Calculated properties

compound  system  theory  remark  initial-state O 1s binding-energy shift (relative to its element's mean in the defect-free film) [eV]  initial-state O 1s binding-energy shift (relative to the same atom without the defect) [eV]
amorphous oxide with a metal composition of In:Ga:Zn = 2:1:1  O atom (bonded to 4 In; 2.72 Å from the defect) at interstitial H (charge +1; as a hydroxyl; nearest metals In at 2.5 Å, In at 2.5 Å, Ga at 2.5 Å, Ga at 2.5 Å and In at 2.9 Å)  r2SCAN  not checked against measurements; a learned potential made the glass; without the cell's charged background, about 0.2 eV higher per unit of positive charge; with the core hole its sign may differ  -0.09  0.06
amorphous indium gallium oxide with an atomic In:Ga ratio of 3:1  O atom (bonded to 3 In; 4.00 Å from the defect) at interstitial H (charge +1; as a hydroxyl; nearest metals Ga at 2.4 Å, In at 2.6 Å, In at 2.7 Å, In at 2.8 Å and In at 3.1 Å)  r2SCAN  not checked against measurements; a learned potential made the glass; without the cell's charged background, about 0.2 eV higher per unit of positive charge; with the core hole its sign may differ  -0.43  0.03
amorphous oxide with a metal composition of In:Ga:Zn = 1:3:2  O atom (bonded to 2 In, 1 Ga and 1 Zn; 2.84 Å from the defect) at interstitial H (charge -1; as a hydroxyl; nearest metals Zn at 2.3 Å, Zn at 2.4 Å, Ga at 2.6 Å, In at 2.6 Å and In at 3.0 Å)  r2SCAN  not checked against measurements; a learned potential made the glass; metals trap two of the electrons, and in HSE06 such forms are almost never as stable as charge +1; without the cell's charged background, about 0.2 eV higher per unit of positive charge; with the core hole its sign may differ  -0.01  -0.23
amorphous indium gallium oxide with an atomic In:Ga ratio of 1:5  O atom (bonded to 3 Ga; 2.86 Å from the defect) at interstitial H (charge -1; as a hydroxyl; nearest metals Ga at 2.4 Å, Ga at 2.6 Å, Ga at 2.7 Å, Ga at 2.7 Å and Ga at 2.8 Å)  r2SCAN  not checked against measurements; a learned potential made the glass; metals trap two of the electrons, and in HSE06 such forms are almost never as stable as charge +1; without the cell's charged background, about 0.2 eV higher per unit of positive charge; with the core hole its sign may differ  0.32  -0.14